Computed values

Compound & Case & Theory & Remark & Theoretical widest band gap in the vicinity of the Fermi level [eV] \\
\hline
brownmillerite-type Ca2Al2O5 & Ge_Al defect (4-fold site), 1 in 8 & N12 & doubtful & 1.814 \\